First-principles data

Task: estimate the r2SCAN+rVV10 result for a surface O atom (bonded to 2 H and Zn; donating an H bond to I, donating an H bond to O; 0.6 Å above the adsorbate-free surface's top heavy atom) beside reacted SiH2I2 (split into SiH2 (on O) and 2 × I (on Zn)) on hydroxylated wurtzite ZnO(0001) (5.6 bridging OH/nm²) (coverage 0.92 × 10¹⁴ cm⁻²) (remark: the slab has an unscreened polarization field; other products may be lower).
Answer: O-H bond length (min) 0.96 Å, longest O–H bond length 1.00 Å, O-Zn bond distance 2.03 Å, H···A contact length of the donated hydrogen bond (A = I) 2.86 Å and H···A contact length of the donated hydrogen bond (A = O) 1.66 Å